DFT results

## CaMgMo2O8 (space group P422)
WC results
remark: doubtful: the cell and its end members may not have kept one structure
energy of mixing from CaMoO4 and MgMoO4 in the P4/nbm structure: 15.22 meV/atom